## aqueous-phase [In(C2O4)(OH)(H2O)3], octahedral, singlet, ligand bound by 2 carboxyl O; ligand, in any protonation state: oxalate
ωB97M-V/SMD//B3LYP-D4 with 12 explicit outer waters results
remark: a structure keeps a stray imaginary mode
combined IAO charge of all outer-sphere H2O molecules: 0.24 e

## [TaO(C6H4O2)(OH)2(H2O)]⁻ in aqueous solution, octahedral, singlet, ligand bound by 2 phenolic O; ligand, in any protonation state: catecholate
ωB97M-V/SMD//B3LYP-D4 with 12 explicit outer waters results
combined IAO charge of all outer-sphere H2O molecules: -0.13 e

## aqueous-phase [HfCl2(OH)2(H2O)2], octahedral, S = 0
ωB97M-V/SMD//B3LYP-D4 with 12 explicit outer waters results
combined IAO charge of all outer-sphere H2O molecules: 0.28 e

## aqueous-phase [Cu(C2H4N4)(H2O)2]+, T-shaped, singlet, ligand bound by 1 ring N, protonated at ring N; ligand, in any protonation state: 3-amino-1,2,4-triazole
ωB97M-V/SMD//B3LYP-D4 with 12 explicit outer waters results
remark: a structure keeps a stray imaginary mode
combined IAO charge of all outer-sphere H2O molecules: 0.30 e

## [In(C3H7NO2)(OH)(H2O)4]²⁺ complex in water, octahedral, singlet, ligand bound by 1 carboxyl O, protonated at amine N; ligand, in any protonation state: β-alaninate
ωB97M-V/SMD//B3LYP-D4 with 12 explicit outer waters results
combined IAO charge of all outer-sphere H2O molecules: 0.43 e

## aqueous-phase [Ru(CH2N5)(H2O)5]+, octahedral, singlet, ligand bound by 1 ring N; ligand, in any protonation state: 5-aminotetrazolate
ωB97M-V/SMD//B3LYP-D4 with 12 explicit outer waters results
combined IAO charge of all outer-sphere H2O molecules: 0.18 e

## aqueous-phase [Ag(C2H8N2)(H2O)2]+, roughly tetrahedral, singlet, ligand bound by 2 amine N; ligand, in any protonation state: ethylenediamine
ωB97M-V/SMD//B3LYP-D4 with 12 explicit outer waters results
combined IAO charge of all outer-sphere H2O molecules: 0.22 e

## aqueous [Ru(H2PO4)(H2O)5]²⁺, octahedral, doublet, ligand bound by 1 phosphoryl O, protonated at phosphoryl O ×2; ligand, in any protonation state: phosphate
ωB97M-V/SMD//B3LYP-D4 with 12 explicit outer waters results
combined IAO charge of all outer-sphere H2O molecules: 0.84 e

## aqueous [Pb(H2O)6]²⁺, pentagonal pyramidal, singlet
ωB97M-V/SMD//B3LYP-D4 with 12 explicit outer waters results
combined IAO charge of all outer-sphere H2O molecules: 0.38 e

## [RuF2(OH)3(H2O)]²⁻(aq), spin-1/2 octahedral complex
ωB97M-V/SMD//B3LYP-D4 with 12 explicit outer waters results
combined IAO charge of all outer-sphere H2O molecules: -0.72 e

## [Mn(NH2OH)(H2O)5]²⁺ complex in water, octahedral, sextet, ligand bound by 1 O on N, protonated at amine N; ligand, in any protonation state: hydroxylamine
ωB97M-V/SMD//B3LYP-D4 with 12 explicit outer waters results
combined IAO charge of all outer-sphere H2O molecules: 0.41 e

## [Hf(C2H5NO2)(OH)2(H2O)3]²⁺ complex in water, pentagonal bipyramidal, singlet, ligand bound by 2 carboxyl O, protonated at amine N; ligand, in any protonation state: glycinate
ωB97M-V/SMD//B3LYP-D4 with 12 explicit outer waters results
combined IAO charge of all outer-sphere H2O molecules: 0.52 e